First-principles data

According to r2SCAN shifted to the HSE06 gap, Na2CuV2O4F6·2H2O (space group P21/c) has a 589 nm refractive index for polarization 8° off the c-axis of 1.59, a refractive index at 589 nm nearly normal to the bc plane of 1.74 and a RI at 589 nm (along b) of 1.85.

At the r2SCAN level, Au$_{2}$CaO$_{4}$ (space group #88) shows a stiffness matrix element C$_{11}$ of 172 GPa, a stiffness matrix element C$_{12}$ of 72.5 GPa, a stiffness matrix element C$_{13}$ of 76.8 GPa, a stiffness matrix element C$_{33}$ of 246 GPa, a stiffness matrix element C$_{44}$ of 55.2 GPa and a stiffness matrix element C$_{66}$ of 47.1 GPa.

At the r2SCAN level, Y$_{8}$P$_{3}$SeS$_{4}$ (space group #166) shows an imaginary part of the interband dielectric function at 0.5 eV of 41, an imaginary part of the interband dielectric function at 0.75 eV of 14, an imaginary part of the interband dielectric function at 1 eV of 5.5, an imaginary part of the interband dielectric function at 1.25 eV of 2.5, an imaginary part of the interband dielectric function at 1.5 eV of 1.5 and an imaginary part of the interband dielectric function at 2 eV of 0.94.

At the r2SCAN+U shifted to the HSE06 gap level, Pb$_{2}$Mn$_{3}$H$_{2}$P$_{4}$O$_{16}$ (space group #14) shows a refractive index for 589 nm light polarised at an angle of 9° to the a-axis of 1.79, a RI at 589 nm (along b) of 1.80 and a n(589 nm) nearly ⊥ ab of 1.80.